{"formula": "AuSe2", "sg": "P63/mmc", "xc": "r2SCAN", "bulk resistivity × MFP, c direction [10⁻¹⁶ Ω m²]": 10.46}